Computed values

Formula; Symmetry; Case; Functional; Remark; Result
cubic trichromium silicide; Fm-3m; -; DFT-LDA; -; magnetic moment 0.17 Bohr magnetons per atom
tetragonal Ba2NiP2; I4/mmm; -; DFT (r2SCAN); -; "spin polarization P close to the Fermi level -67.22 %; largest on-site spin moment 1.008 μB"
monoclinic NbNO2F6; C2/m; -; BEEF-vdW; -; calculated lowest direct bandgap 3.221 eV
cubic TiCo4Pt; F-43m; -; OFR2; doubtful; magnetic moment 0.93 Bohr magnetons per atom
tetragonal CuIn5S4Se4; P-42m; -; SevenNet-0 (machine-learned potential); -; "elastic stiffness coefficient c44 18.45 GPa; Poisson's ratio (Hill) 0.294; isotropic aggregate VP 3.236 km s⁻¹; shear sound speed (polycrystalline) 1.749 km s⁻¹; Debye characteristic temperature from elastic data 192.8 K"
cubic Ag3TlHfS4; P-43m; -; PET-OMAD-S (machine-learned potential); -; lowest ω_opt(Γ) (< 0 if imaginary) 39.02 cm⁻¹
rhombohedral ordered In0.25Ga0.75Ni; R-3m; -; DFT (r2SCAN); -; V/N 12.9 A^3/atom
CaCrF5; Immm; -; SevenNet-0 (machine-learned potential); -; bulk modulus B 76 GPa
cubic CuIn3; Pm-3m; -; DFT (r2SCAN); -; "electronic density of states near the Fermi level (within about 0.2 eV) 0.440 states/eV per atom; mean carrier speed at the Fermi energy 12.73 10⁵ m/s; relative energy vs. the P3m1 polymorph 78.41 meV/atom"
monoclinic KS3; C2; -; hybrid DFT (HSE06); -; calculated energy band gap 2.74 eV
tetragonal CuInSn; P42/mmc; -; DFT-LDA; -; electronic density of states near the Fermi level (within about 0.4 eV) 0.343 states/eV per atom
tetragonal Cs2SnCl5Br; I4mm; constrained to the Cs2GeCl5Br lattice; PET-MAD-S 1.6 (machine-learned potential); -; "shear modulus (VRH average) 7.30 GPa; E_VRH 18.78 GPa; elastic stiffness coefficient c11 25.21 GPa; elastic stiffness coefficient c12 5.97 GPa; elastic stiffness coefficient c13 12.26 GPa; elastic stiffness coefficient c33 20.62 GPa"